Simulation summary

DFT (r2SCAN) predicts that a Zn atom (bonded to 4 O; 3.88 Å from the defect) at an O vacancy holding one H (charge -1; as H on metal; the missing O was bonded to 1 Ga and 3 Zn; nearest metals Zn at 2.0 Å, Ga at 2.0 Å, In at 2.1 Å, Zn at 2.8 Å and Ga at 2.9 Å) in a-InGaZnO4 obtained at a quenching rate of 3 K ps⁻¹ (remark: such values missed their lab check; a learned potential made the glass; metals trap two of the electrons, and in HSE06 such forms are almost never as stable as charge +1) has a C_Q(⁶⁷Zn) of -18.1 MHz and an asymmetry parameter of the nuclear quadrupole interaction of 0.45.